DFT results

r2SCAN ΔSCF on r2SCAN+rVV10 geometries predicts that an S atom (bonded to H and C, and to Si of the surface) of intact adsorbed PhSH on dried amorphous SiO2 substrate with exposed, strained silicon sites and 1.4 × 10¹⁴ free OH groups per cm² (adsorption density 0.69 nm⁻²) (remark: not checked against measurements; one small patch, and a learned potential made the glass; the surface is metastable, as it has a lower form) has a core-level S 2p3/2 binding-energy shift (relative to S bonded to H and C in gaseous PhSH) of 1.47 eV, an initial-state part of the S 2p3/2 shift (relative to S bonded to H and C in gaseous PhSH) of 2.36 eV and a final-state (screening) part of the S 2p3/2 shift (relative to S bonded to H and C in gaseous PhSH) of -0.89 eV. r2SCAN ΔSCF on r2SCAN+rVV10 geometries predicts that an S atom (in C4H9S; bonded to C, and to 3 Mo of the surface) of reacted BuSH (split into C4H9S (on Mo) and H (on Mo)) on O(2×1)/Mo(110) with threefold-hollow adsorption at θ_O = 0.5 (adsorption density 0.89 nm⁻²) (remark: not checked against measurements; other products may be lower) has a core-level S 2p3/2 binding-energy shift (relative to S bonded to H and C in gaseous BuSH, after adding the adsorbate-free surface's work function) of -1.69 eV, an initial-state part of the S 2p3/2 shift (relative to S bonded to H and C in gaseous BuSH, after adding the adsorbate-free surface's work function) of 1.87 eV and a final-state (screening) part of the S 2p3/2 shift (relative to S bonded to H and C in gaseous BuSH, after adding the adsorbate-free surface's work function) of -3.56 eV.